DFT results

Task: estimate the DFT-r2SCAN result for W in an interstitial position in diamond cubic Si (total magnetization (μB): 1 for q = +1, 0 for q = 0) (remark: such energies were too low in their lab check).
Answer: Eem for electron capture at q = +1 (vertical, if radiative) 0.58 eV, vertical optical ionization energy, electron to the conduction band, initial charge state 0 0.72 eV, vertical photoluminescence energy for hole capture at charge 0 0.06 eV and E_opt (vertical), hole photoionization to the valence band from charge +1 0.20 eV

Task: estimate the DFT-r2SCAN result for interstitial F in monoclinic ZrO2 in P21/c (net spin 2 μB at charge +1 and 1 μB at charge 0, in a metastable form at charge 0) (remark: the same atoms are lower as another defect; such energies were too low in their lab check).
Answer: Eem for electron capture at q = +1 (vertical, if radiative) 2.93 eV

Task: estimate the DFT-HSE06 result for substitutional S in α-Ge (total magnetization (μB): 0 for q = +2, 1 for q = +1) (remark: such energies were too low in their lab check).
Answer: Eem for electron capture at q = +2 (vertical, if radiative) 0.48 eV, vertical optical ionization energy, electron to the conduction band, initial charge state +1 0.53 eV, vertical photoluminescence energy for hole capture at charge +1 0.26 eV and E_opt (vertical), hole photoionization to the valence band from charge +2 0.31 eV

Q: What does HISS give for Li on Ga's site in beta-Ga2O3 in C2/m (on the Ga site with 4 O neighbours at a mean 1.84 Å, net spin 3 μB at charge +1 and 2 μB at charge 0, in a metastable form at charge 0) (remark: the spin is unsure; such values missed their lab check)?
A: The Eem for electron capture at q = +1 (vertical, if radiative) is 2.20 eV and the vertical optical ionization energy, electron to the conduction band, initial charge state 0 is 5.05 eV.

Q: What does DD-r²SCAN give for Si on N's site in wurtzite AlN in P63mc (net spin 1 μB at charge 0 and 0 μB at charge -1) (remark: such values missed their lab check)?
A: The Eem for electron capture at q = 0 (vertical, if radiative) is 2.44 eV, the vertical optical ionization energy, electron to the conduction band, initial charge state -1 is 3.89 eV, the vertical photoluminescence energy for hole capture at charge -1 is 2.76 eV and the E_opt (vertical), hole photoionization to the valence band from charge 0 is 4.21 eV.

Q: What does DFT-r2SCAN give for Y replacing Hf in polar orthorhombic HfO2 in Pca21 (total magnetization (μB): 2 for q = +1, 1 for q = 0) (remark: the same atoms are lower as another defect; one charge would lose its carrier to a band; such energies were too low in their lab check)?
A: The Eem for electron capture at q = +1 (vertical, if radiative) is 4.27 eV and the E_opt (vertical), hole photoionization to the valence band from charge +1 is 0.67 eV.

Task: estimate the DFT-r2SCAN result for Ni replacing In in bixbyite In2O3 (on In bonded to 6 O at 2.18 Å on average, magnetization 1 μB per cell at charge 0 and 2 μB per cell at charge -1) (remark: the host also self-traps holes; such energies were too low in their lab check).
Answer: vertical photoluminescence energy for hole capture at charge -1 0.47 eV

Task: estimate the DFT-r2SCAN result for Re replacing Ga in zincblende GaAs in F-43m (total magnetization (μB): 1 for q = +1, 0 for q = 0) (remark: such energies were too low in their lab check).
Answer: Eem for electron capture at q = +1 (vertical, if radiative) 0.76 eV, vertical optical ionization energy, electron to the conduction band, initial charge state 0 0.88 eV, vertical photoluminescence energy for hole capture at charge 0 0.08 eV and E_opt (vertical), hole photoionization to the valence band from charge +1 0.20 eV